{"formula": "alpha-Al₂O₃", "sg": "R3̄c", "case": "Ta interstitial (Taᵢ), charge 0, spin 1/2, about C1 symmetry, nucleus: O with 3 Al at 1.81 to 1.93 Å and 1 Ta at 2.18 Å, 2.18 Å from the atom with the most spin", "xc": "PBEsol on HSE06 geometries", "¹⁷O isotropic hyperfine coupling constant [MHz]": 0.33, "anisotropic part b of the ¹⁷O hyperfine interaction (A∥ = a_iso + 2b) [MHz]": -5.27, "integrated spin magnetization in the atom's Voronoi volume [electrons]": 0.055}